First-principles data

| formula | symmetry | system | theory | result |
|---|---|---|---|---|
| CoFe$_{3}$Si$_{4}$ | P3 | (20-21) surface plane | PBEsol | E$_{surf}$ 2.70 J/m2 |
| As$_{5}$CaZr$_{4}$ | R-3m | - | r²SCAN, Reuss's bound at 300 K | B$_{R}$ (300 K, r2SCAN) 98.6 GPa |